Computed values

one-shot HSE06 on r²SCAN+rVV10 orbitals and geometries run on a free-standing (101) film of 8 cation layers cut from polar orthorhombic (Pca21) ZrO2, polar axis c, 1×2 cell, with 3 × (F⁻ added on the positive face and O replaced by F on the negative face) per 74 Å² cell (remark: not checked against measurements) finished: parent-crystal ΔE vs. bulk monoclinic (P21/c) = 62.4 meV per cation, ionisation energy change ΔIE from the bare film (bulk band-edge reference, two-face average) = 0.39 eV
r²SCAN on r²SCAN+rVV10 geometries run on a free-standing (101) film of 8 cation layers cut from polar orthorhombic (Pca21) Hf0.5Zr0.5O2, polar axis c, Hf and Zr in alternate planes, with 1 × (O replaced by 2 F) on each face per 37 Å² cell (remark: not checked against measurements) finished: parent-crystal ΔE vs. bulk monoclinic (P21/c) = 54.6 meV per cation